Q: What does HSEsol give for an Y_Si center in α-quartz silicon dioxide (P3221) (in its lowest form at each charge) (remark: the supercell may bias an open shell's anisotropy; not checked against measurements)?
A: The biaxial strain coefficient of the formation energy, (001) plane, tensile strain positive, charge state q = 0 is -97 meV/%, the dE_f/dε for uniaxial stress ∥ [100] (ε > 0 in tension, q = 0, min. over orientations) is -104 meV/% and the dE_f/dε for uniaxial stress ∥ [100] (ε > 0 in tension, q = 0, max. over orientations) is 37 meV/%.

Task: estimate the transition-state theory on ωB97M-V//r²SCAN+rVV10 result for the reaction [C4H9S]* + MoO2Cl2 → Cl* + [C4H9S]MoO2Cl at a full inhibitor layer of butanethiol (bound by BuSH + OH* → C4H9S* + H2O; 3.0 per nm²), less one molecule per cell, on hydroxylated m-ZrO2(-111) with 4.5 bridging OH/nm² (1.33 nm² cell, gas at 10 Pa) (remark: not checked against measurements; no saddle was found; the products lie above the transition state; with estimated vibrations).
Answer: log10 of the probability of reaction per gas-surface collision at 400 °C -0.2

Q: What does HSE give for P on O's site in alpha-Al2O3 (R-3c) (charge 0, spin 1/2, about C2 symmetry, nucleus: O with 4 Al at 1.81 to 2.12 Å, 2.79 Å from the atom with the most spin, mean of 2 alike)?
A: The isotropic hyperfine interaction with the oxygen-17 nucleus is -6.23 MHz, the ¹⁷O dipolar hyperfine coupling T (A∥ = a_iso + 2T) is -1.91 MHz, the ¹⁷O quadrupole coupling constant is 2.25 MHz, the EFG asymmetry (Vxx − Vyy)/Vzz is 0.74, the ∫(ρ↑ − ρ↓) dV over the atom's Voronoi cell is 0.010 electrons and the s-orbital spin population in the atom's PAW sphere is 0.001 electrons.

Q: What does r²SCAN ΔSCF give for an In atom (with a share of the trapped electrons; neighbours O at 2.09, 2.19, 2.26 and 2.32 Å; nearest metal Ga at 2.65 Å; 1.73 Å from the defect) at an O vacancy (charge 0; the missing O was bonded to 1 In and 2 Ga; nearest metals Ga at 1.5 Å, In at 1.7 Å, Ga at 2.9 Å, In at 3.0 Å and Zn at 3.2 Å) in amorphous multicomponent oxide with In, Ga and Zn cations in a mole ratio of 4:2:3 (remark: not checked against measurements; a learned potential made the glass)?
A: The ΔEB(In 3d) with respect to the pristine-film In average is -0.39 eV.

Q: What does RPBE//rev-vdW-DF2 give for the reaction CH3C(C)C(CH3)O* → CH3C(C)C(CH2)O* + H* on Ru(0001) (remark: not checked against measurements)?
A: The ΔrE for separately adsorbed species is 0.14 eV.

Task: estimate the transition-state theory on r²SCAN-D4//PBE0-D3(BJ) with Lindemann falloff result for the gas-phase reaction Al(N(CH3)2)2F → AlH(N(CH3)2)F + CH3NCH2 (remark: the same calculation in ωB97M-V missed its lab check on main-group rates; the saddle lies below the separated products).
Answer: log10(k_uni/s⁻¹) at 300 °C, 100 Pa N2 buffer gas -0.9

Task: estimate the RPBE result for the W2N (fcc metal with ordered N in half of its octahedral holes)(001) / bcc Mo(110) junction (listed from the bottom up, matched at 3:8 surface cells, strained by up to 2%, each crystal's close-packed rows turned from the last one's by 8°) (remark: the same calculation in r2SCAN missed its lab check; an idealized interface; a lower structure may exist).
Answer: work of adhesion Wad of the W2N (lower)/Mo (upper) interface 3.79 J m⁻²

Q: What does transition-state theory on optB88-vdW//r²SCAN+rVV10 give for tetrakis(ethylmethylamido)hafnium adsorbed on a full inhibitor layer of bis(dimethylamino)dimethylsilane (bound by SiMe2(NMe2)2 + H* → SiC4H12N* + C2H7N; 1.7 per nm²) on amorphous HfO2 with 6.7 OH per nm² (1.19 nm² cell) (remark: not checked against measurements; one patch of a glass that a learned potential made; with estimated vibrations)?
A: The Arrhenius activation energy of molecular desorption at 250 °C is 1.21 eV, the base-10 logarithm of the rate constant for desorption of the intact molecule in s⁻¹ at 150 °C is 6.0, the base-10 logarithm of the rate constant for desorption of the intact molecule in s⁻¹ at 250 °C is 8.8 and the base-10 logarithm of the rate constant for desorption of the intact molecule in s⁻¹ at 350 °C is 10.6.

Task: estimate the PBEsol on r²SCAN+rVV10 geometries result for the short-circuited Ir/o-ZrO2/Ir heterostructure (polar Pca2_1 phase, all layers (111)-oriented) (6 cation planes thick, fcc Ir strained to fit the film, abrupt single-domain model, polarization counted from cubic fluorite) (remark: the same calculation in r2SCAN+rVV10 missed its lab check; includes any change in the interface's bonding).
Answer: ΔΦB for electrons (P away from electrode − P toward electrode) -0.18 eV

Q: What does LAK on r²SCAN geometries give for an In atom (bonded to 6 O; 3.38 Å from the defect) at interstitial H (charge -1; as a hydroxyl; nearest metals Ga at 2.3 Å, In at 2.6 Å, In at 2.7 Å, Ga at 2.7 Å and In at 2.9 Å) in amorphous multicomponent oxide with In, Ga and Zn cations in a mole ratio of 2:2:1 (remark: such values missed their lab check, which had only other elements; a learned potential made the glass; the structure isn't a minimum in HSE06; metals trap two of the electrons, and in HSE06 such forms are almost never as stable as charge +1)?
A: The ¹¹⁵In quadrupole coupling C_Q (eQV_zz/h) is 147 MHz.

Q: What does scalar-relativistic MP2 give for the isolated neutral Ru–Sn diatomic system (lowest electronic state found, relative to the separate atoms) (remark: not checked against measurements; far from CCSD(T), as second order isn't enough)?
A: The V(r = 1.6 Å) is 14.78 eV and the V(r = 1.8 Å) is 3.223 eV.

Q: What does HSE06 on r²SCAN+rVV10 geometries give for Zr substituting for Hf at a (011)-oriented head-to-tail 90° domain wall in ferroelectric orthorhombic HfO2 (Pca21) (a twin that exchanges b and c, by the operation (a,c,b), charge 0, defect at (0, 0, 0) of the non-polar parent's cell, one defect per 74 Å² of wall) (remark: not checked against measurements)?
A: The defect binding energy at the domain wall, where positive values favor binding is -0.001 eV and the absolute energy difference between the two domains is 0.002 eV.

Q: What does ωB97M-V//ωB97X-D3(BJ) give for the gas-phase dissociation GeH2F2⁻ → GeH2F⁻ + F (remark: not checked against measurements)?
A: The D(0 K) is 3.60 eV.

Task: estimate the r²SCAN+rVV10 result for a surface Al atom (bonded to 3 N, and to C of the adsorbate; 0.2 Å above the adsorbate-free surface's top heavy atom) beside reacted SiMe4 (split into C3H9Si (on Al and N) and CH3 (on Al)) on AlN(10-10) (clean surface) (coverage 1.08 per nm²) (remark: other products may be lower).
Answer: smallest bond length d(Al–N) 1.90 Å, longest Al–N bond length 1.99 Å and Al–C bond length to the adsorbate 1.99 Å

Task: estimate the HSE06 + Boltzmann transport with a constant mean free path result for Pd4Zr3 (R-3) (r2SCAN structure) (remark: not checked against measurements).
Answer: three-axis average of the transverse orbital MR at a field-mean free path product of 100 T nm 2.7 %, three-axis average of the transverse orbital MR at a field-mean free path product of 1000 T nm 60 %, orbital Δρ∥/ρ0 averaged over three axes at Bℓ = 100 T·nm 1.6 % and orbital Δρ∥/ρ0 averaged over three axes at Bℓ = 1000 T·nm 32 %

Task: estimate the HSE result for interstitial Co in wurtzite GaN (P63mc) (charge +2, spin 3/2, about C3v symmetry, nucleus: Ga with 4 N at 1.84 to 2.09 Å and 1 Co at 2.33 Å, 2.33 Å from the atom with the most spin, mean of 3 alike).
Answer: ⁶⁹Ga quadrupolar coupling constant CQ -51.0 MHz, EFG asymmetry (Vxx − Vyy)/Vzz 0.45, ∫(ρ↑ − ρ↓) dV over the atom's Voronoi cell -0.005 electrons, s-orbital spin population in the atom's PAW sphere -0.003 electrons, p-projected spin magnetization within the atom's PAW sphere -0.001 electrons and integrated d spin density inside the atomic PAW sphere -0.001 electrons